Calculated properties

crystal & space group & method & result \\
\hline
Hf$_{3}$Rh$_{4}$ intermetallic & R$\bar{3}$ & DFT (r2SCAN) & 5d-projected local density of states at the Fermi level per eV per hafnium atom 0.58; 4d-projected local density of states at the Fermi level per eV per rhodium atom 0.38 \\
A15 Nb$_{3}$Pb & - & DFT (r2SCAN) & 4d-projected local density of states at the Fermi level per eV per niobium atom 1.68; 6s-projected local density of states at the Fermi level per eV per lead atom 0.031; 6p-projected local density of states at the Fermi level per eV per lead atom 0.40 \\
Yb$_{3}$SbBr$_{3}$ & Pm$\bar{3}$m & r²SCAN+rVV10 & 5d-projected local density of states at the Fermi level per eV per ytterbium atom 0.014; 4f-projected local density of states at the Fermi level per eV per ytterbium atom 0.19; 5s-projected local density of states at the Fermi level per eV per antimony atom 0.00; 5p-projected local density of states at the Fermi level per eV per antimony atom 0.012; 4p-projected local density of states at the Fermi level per eV per bromine atom 0.002 \\
Co4Ni3Pt & Pmma & DFT (r2SCAN) & 3d-projected local density of states at the Fermi level per eV per cobalt atom 0.69; 3d-projected local density of states at the Fermi level per eV per nickel atom 0.44; 5d-projected local density of states at the Fermi level per eV per platinum atom 0.23 \\
NiCr$_{5}$S$_{8}$ (nickel chromium sulfide) & P$\bar{1}$ & DFT (r2SCAN) & 3d-projected local density of states at the Fermi level per eV per nickel atom 0.66; 3d-projected local density of states at the Fermi level per eV per chromium atom 0.28; 3p-projected local density of states at the Fermi level per eV per sulfur atom 0.089 \\
Sr$_{3}$YAg$_{4}$ intermetallic & P4/mmm & DFT (r2SCAN) & 4d-projected local density of states at the Fermi level per eV per strontium atom 1.08; 4d-projected local density of states at the Fermi level per eV per yttrium atom 1.22; 4d-projected local density of states at the Fermi level per eV per silver atom 0.049 \\
PdPt$_{2}$Cu$_{6}$ intermetallic & R$\bar{3}$m & DFT (r2SCAN) & 4d-projected local density of states at the Fermi level per eV per palladium atom 0.34; 5d-projected local density of states at the Fermi level per eV per platinum atom 0.42; 3d-projected local density of states at the Fermi level per eV per copper atom 0.14 \\
Au2Se & P4/nmm & r²SCAN+rVV10 & 5d-projected local density of states at the Fermi level per eV per gold atom 0.003; 4p-projected local density of states at the Fermi level per eV per selenium atom 0.004 \\
Mg2Pd2Au & C2/m & DFT (r2SCAN) & 4d-projected local density of states at the Fermi level per eV per palladium atom 0.20; 5d-projected local density of states at the Fermi level per eV per gold atom 0.063 \\
Ag$_{4}$Ru$_{6}$O$_{19}$ (silver ruthenium oxide) & I23 & DFT (r2SCAN) & 4d-projected local density of states at the Fermi level per eV per silver atom 0.70; 4d-projected local density of states at the Fermi level per eV per ruthenium atom 0.53; 2p-projected local density of states at the Fermi level per eV per oxygen atom 0.33 \\
Zr$_{3}$NiIrCuAl$_{3}$ & P$\bar{6}$ & DFT (r2SCAN) & 4d-projected local density of states at the Fermi level per eV per zirconium atom 0.45; 3d-projected local density of states at the Fermi level per eV per nickel atom 0.18; 5d-projected local density of states at the Fermi level per eV per iridium atom 0.22; 3d-projected local density of states at the Fermi level per eV per copper atom 0.089; 3p-projected local density of states at the Fermi level per eV per aluminum atom 0.16 \\
La3Rh2In3 & C2/m & DFT (r2SCAN) & 5d-projected local density of states at the Fermi level per eV per lanthanum atom 0.51; 4f-projected local density of states at the Fermi level per eV per lanthanum atom 0.079; 4d-projected local density of states at the Fermi level per eV per rhodium atom 0.26; 5s-projected local density of states at the Fermi level per eV per indium atom 0.029; 5p-projected local density of states at the Fermi level per eV per indium atom 0.40 \\
CaPd$_{2}$B (calcium palladium boride) & P6$_{2}$22 & DFT (r2SCAN) & 3d-projected local density of states at the Fermi level per eV per calcium atom 0.38; 4d-projected local density of states at the Fermi level per eV per palladium atom 0.25; 2p-projected local density of states at the Fermi level per eV per boron atom 0.64 \\
Tl$_{2}$Mn$_{2}$TiTe$_{6}$ (thallium manganese titanium telluride) & C2/m & r²SCAN+rVV10 & 6s-projected local density of states at the Fermi level per eV per thallium atom 0.082; 6p-projected local density of states at the Fermi level per eV per thallium atom 0.13; 3d-projected local density of states at the Fermi level per eV per manganese atom 0.26; 3d-projected local density of states at the Fermi level per eV per titanium atom 0.80; 5s-projected local density of states at the Fermi level per eV per tellurium atom 0.013; 5p-projected local density of states at the Fermi level per eV per tellurium atom 0.45 \\
PtIr$_{5}$S$_{8}$ (platinum iridium sulfide) & F$\bar{4}$3m & DFT (r2SCAN) & 5d-projected local density of states at the Fermi level per eV per platinum atom 0.58; 5d-projected local density of states at the Fermi level per eV per iridium atom 0.83; 3p-projected local density of states at the Fermi level per eV per sulfur atom 0.37 \\
LaCrN2 & Cmce & DFT (r2SCAN) & 5d-projected local density of states at the Fermi level per eV per lanthanum atom 0.25; 4f-projected local density of states at the Fermi level per eV per lanthanum atom 0.082; 3d-projected local density of states at the Fermi level per eV per chromium atom 0.81; 2p-projected local density of states at the Fermi level per eV per nitrogen atom 0.15 \\
CuMn$_{7}$(PO$_{4}$)$_{12}$ & P1 & r²SCAN+U & 3d-projected local density of states at the Fermi level per eV per copper atom 0.089; 3d-projected local density of states at the Fermi level per eV per manganese atom 0.087; 3p-projected local density of states at the Fermi level per eV per phosphorus atom 0.003; 2p-projected local density of states at the Fermi level per eV per oxygen atom 0.39 \\
BiSc$_{6}$Se$_{5}$ (bismuth scandium selenide) & C2/m & DFT (r2SCAN) & 6s-projected local density of states at the Fermi level per eV per bismuth atom 0.005; 6p-projected local density of states at the Fermi level per eV per bismuth atom 0.15; 3d-projected local density of states at the Fermi level per eV per scandium atom 0.93; 4p-projected local density of states at the Fermi level per eV per selenium atom 0.054 \\
Ti4CAs2 & Pbam & DFT (r2SCAN) & 3d-projected local density of states at the Fermi level per eV per titanium atom 0.95; 2p-projected local density of states at the Fermi level per eV per carbon atom 0.032; 4s-projected local density of states at the Fermi level per eV per arsenic atom 0.004; 4p-projected local density of states at the Fermi level per eV per arsenic atom 0.036 \\
Pt$_{2}$Ag$_{4}$Au$_{3}$ intermetallic & C2/m & DFT (r2SCAN) & 5d-projected local density of states at the Fermi level per eV per platinum atom 0.51; 4d-projected local density of states at the Fermi level per eV per silver atom 0.056; 5d-projected local density of states at the Fermi level per eV per gold atom 0.10 \\
K$_{3}$MgBr$_{6}$ (potassium magnesium bromide) & Cmc2$_{1}$ & r²SCAN+rVV10 & 4p-projected local density of states at the Fermi level per eV per bromine atom 0.10 \\
BaAuGa$_{2}$ intermetallic & R$\bar{3}$m & DFT (r2SCAN) & 5d-projected local density of states at the Fermi level per eV per barium atom 0.79; 5d-projected local density of states at the Fermi level per eV per gold atom 0.14; 4s-projected local density of states at the Fermi level per eV per gallium atom 0.070; 4p-projected local density of states at the Fermi level per eV per gallium atom 0.72 \\
La$_{4}$Bi$_{2}$Te (lanthanum bismuth telluride) & I$\bar{4}$2d & r²SCAN+rVV10 & 5d-projected local density of states at the Fermi level per eV per lanthanum atom 1.38; 4f-projected local density of states at the Fermi level per eV per lanthanum atom 0.13; 6s-projected local density of states at the Fermi level per eV per bismuth atom 0.008; 6p-projected local density of states at the Fermi level per eV per bismuth atom 0.17; 5s-projected local density of states at the Fermi level per eV per tellurium atom 0.008; 5p-projected local density of states at the Fermi level per eV per tellurium atom 0.095 \\
CoPdPt3 & C2/m & DFT (r2SCAN) & 3d-projected local density of states at the Fermi level per eV per cobalt atom 0.66; 4d-projected local density of states at the Fermi level per eV per palladium atom 0.95; 5d-projected local density of states at the Fermi level per eV per platinum atom 0.98 \\
Pd$_{5}$Pt intermetallic & Cmmm & DFT (r2SCAN) & 4d-projected local density of states at the Fermi level per eV per palladium atom 1.34; 5d-projected local density of states at the Fermi level per eV per platinum atom 1.47 \\
Cs$_{3}$KMn$_{2}$Br$_{9}$ (cesium potassium manganese bromide) & P$\bar{3}$m1 & r²SCAN+U+rVV10 & 3d-projected local density of states at the Fermi level per eV per manganese atom 0.31; 4p-projected local density of states at the Fermi level per eV per bromine atom 0.21 \\
RbPtUTe$_{3}$ (rubidium platinum uranium telluride) & Cmcm & r²SCAN+rVV10 & 5d-projected local density of states at the Fermi level per eV per platinum atom 0.42; 6d-projected local density of states at the Fermi level per eV per uranium atom 0.13; 5f-projected local density of states at the Fermi level per eV per uranium atom 0.88; 5s-projected local density of states at the Fermi level per eV per tellurium atom 0.004; 5p-projected local density of states at the Fermi level per eV per tellurium atom 0.23 \\
Ba$_{2}$Y$_{3}$S$_{6}$ (barium yttrium sulfide) & C2/m & r²SCAN+rVV10 & 5d-projected local density of states at the Fermi level per eV per barium atom 0.42; 4d-projected local density of states at the Fermi level per eV per yttrium atom 0.51; 3p-projected local density of states at the Fermi level per eV per sulfur atom 0.035 \\
Y$_{8}$AuGe$_{3}$Te$_{4}$ & R$\bar{3}$m & r²SCAN+rVV10 & 4d-projected local density of states at the Fermi level per eV per yttrium atom 0.71; 5d-projected local density of states at the Fermi level per eV per gold atom 0.096; 4s-projected local density of states at the Fermi level per eV per germanium atom 0.002; 4p-projected local density of states at the Fermi level per eV per germanium atom 0.14; 5s-projected local density of states at the Fermi level per eV per tellurium atom 0.005; 5p-projected local density of states at the Fermi level per eV per tellurium atom 0.082 \\
BaYPd$_{2}$P$_{2}$ (barium yttrium palladium phosphide) & P$\bar{3}$m1 & DFT (r2SCAN) & 5d-projected local density of states at the Fermi level per eV per barium atom 0.10; 4d-projected local density of states at the Fermi level per eV per yttrium atom 0.22; 4d-projected local density of states at the Fermi level per eV per palladium atom 0.20; 3p-projected local density of states at the Fermi level per eV per phosphorus atom 0.26 \\
FeAu$_{2}$ intermetallic & I4/mmm & DFT (r2SCAN) & 3d-projected local density of states at the Fermi level per eV per iron atom 0.93; 5d-projected local density of states at the Fermi level per eV per gold atom 0.13 \\
BaSr$_{2}$RhIn intermetallic & P4/mmm & DFT (r2SCAN) & 5d-projected local density of states at the Fermi level per eV per barium atom 0.88; 4d-projected local density of states at the Fermi level per eV per strontium atom 0.33; 4d-projected local density of states at the Fermi level per eV per rhodium atom 0.42; 5s-projected local density of states at the Fermi level per eV per indium atom 0.016; 5p-projected local density of states at the Fermi level per eV per indium atom 0.68 \\